First-principles data

r²SCAN+rVV10 with HSE06 band edges gives a Mg atom occupying an Al lattice site in indium aluminum arsenide (InAl2As3) (Cc, monoclinic) (at (0.0, 0.25, 0.5) on Wyckoff site 4a, growth optimized to form this defect) a formation energy E_f of the defect with charge 0 for a Fermi level at the top of the valence band of 1.24 eV and a formation energy E_f of the defect with charge -1 for a Fermi level at the top of the valence band of 1.28 eV.
r²SCAN with HSE06 band edges gives a Pr vacancy in praseodymium holmium sulfide (PrHo3S6) (P2_1/m, monoclinic) (at the chemical potential limit most favorable to the defect) (remark: further charges may be stable) a midgap formation energy of 2.06 eV.
r²SCAN with HSE06 band edges predicts that a Se vacancy in wurtzite-stannite copper cadmium germanium selenide (Wyckoff position 4b at (0.23, 0.85, 0.86), most favourable chemical potential limit for the defect) (remark: further charges may be stable) has a midgap formation energy of 1.61 eV.
r²SCAN gives a vacancy of Ge next to a vacancy of O in α-quartz GeO2 (P3121) (remark: the host may rearrange around v_Ge–v_O(0); v_Ge–v_O(0) may not be converged; v_Ge–v_O can rearrange into a lower defect; v_Ge can rearrange into a lower defect) a binding energy of the complex (positive means attraction) for (V_Ge–V_O)^0 formed from V_Ge^0 + V_O^0 of 3.75 eV.
HSE06 predicts that Bi2S6O21(10-1) (P-1, triclinic) (O-terminated, with O (out of S2O2), O, O, S2O (out of S2O2) and 2 O beneath, from the bulk band edges) has an ionization potential of 9.68 eV.
r²SCAN+rVV10 predicts that GeS (Pnma) has a theoretical electronic band gap of a single layer of 1.97 eV.
r²SCAN with HSE06 band edges gives a Mn atom occupying a Ga lattice site in Ga4SiO8 (C2/m, monoclinic) (Wyckoff 4i, at 0.46 0 0.28 in direct coordinates) (remark: further charges may be stable) a number of unpaired electrons (q = +2) of 2, a number of unpaired electrons (q = +1) of 3, a number of unpaired electrons (q = 0) of 4 and a number of unpaired electrons (q = -1) of 5.
r²SCAN predicts that zinc-blende gallium(III) nitride(110) (F-43m, cubic) (GaN-terminated, with GaN beneath) has an outward relaxation of surface Ga atoms relative to the slab center of -0.20 angstrom and an outward relaxation of surface N atoms relative to the slab center of 0.02 angstrom.
r²SCAN with HSE06 band edges gives a Sb vacancy in half-Heusler YPdSb (at the chemical potential limit most favorable to the defect) a formation energy E_f of the defect with charge +2 for a Fermi level at the top of the valence band of 3.17 eV, a formation energy E_f of the defect with charge +1 for a Fermi level at the top of the valence band of 2.54 eV and a formation energy E_f of the defect with charge 0 for a Fermi level at the top of the valence band of 2.75 eV.
r²SCAN gives B6C(0001) (R-3m, rhombohedral) (terminated by 3 B, with C beneath) an outward relaxation of surface B atoms relative to the slab center of -0.34 angstrom.
r²SCAN with HSE06 band edges gives an O vacancy in barium lanthanum indium oxide (BaLa2In2O7) (P4_2/mnm, tetragonal) (lattice site 8j, frac. coords. 0.31 0.31 0.29, grown under conditions where the defect forms most readily) (remark: further charges may be stable) a midgap formation energy of 0.72 eV.
HSE06 predicts that the H–F complex (H_i–F_O) in hafnium zirconate (Pc, monoclinic) (ordered alloy structure) has a total magnetization for charge state q = +2 of 0 μB, a total magnetization for charge state q = 0 of 0 μB and a total magnetization for charge state q = -2 of 0 μB.